DFT results

tetragonal barium lead hafnium oxide Ba₄Pb₂HfO₈ [I4/mmm] was studied in HSE06 (remark: doubtful: the cell and its end members may not have kept one structure), where its E_mix (ref. Ba₆HfO₈ and Pb₆HfO₈, both Fm3̄m) equals -16.06 meV atom⁻¹.